When interstitial H in amorphous SnO2 is calculated with HSE06 (relaxed in HSE06) (remark: a learned potential made the glass; not checked against measurements; some of its traps are shallow in r2SCAN, and may ionise in a larger cell), the s.d. over sites of ΔE(hydride → OH next to two trapped electrons) for q = -1 is 0.47 eV.